First-principles data

amorphous 2:3:1 indium-gallium-zinc oxide, O atom (bonded to 2 In and 2 Zn; 2.46 Å from the defect) at interstitial H (charge -1; as H on metal; nearest metals Zn at 1.7 Å, Ga at 2.0 Å, In at 2.2 Å, In at 2.3 Å and Zn at 2.9 Å) | r²SCAN (remark: not checked against measurements; a learned potential made the glass; usually not the lowest form at this charge; without the cell's charged background, about 0.2 eV higher per unit of positive charge; with the core hole its sign may differ) | initial-state O 1s core-level binding energy shift relative to the O average in the defect-free film: -0.41 eV | initial-state chemical shift of the O 1s XPS binding energy from the same atom's defect-free value: -0.34 eV
amorphous Ga-Zn oxide (Ga:Zn = 1:1), O atom (bonded to 1 Ga and 2 Zn; 3.74 Å from the defect) at an O vacancy holding one H (charge +1; as H on metal; the missing O was bonded to 1 Ga and 2 Zn; nearest metals Zn at 1.6 Å, Zn at 1.9 Å, Ga at 2.8 Å, Ga at 3.2 Å and Ga at 3.4 Å) | r²SCAN (remark: not checked against measurements; a learned potential made the glass; includes a lasting rearrangement of the glass; without the cell's charged background, about 0.2 eV higher per unit of positive charge; with the core hole its sign may differ) | initial-state O 1s core-level binding energy shift relative to the O average in the defect-free film: 0.09 eV | initial-state chemical shift of the O 1s XPS binding energy from the same atom's defect-free value: 0.12 eV